AuAl [#11] (+1.5% uniaxial strain along [001]) was studied in mBEEF, where its density of states within about 0.2 eV of the Fermi level equals 0.230 states/eV per atom.
Y2FeMoCSi2 [#8] was studied in PBEsol, where its formation energy equals -0.67 eV/atom.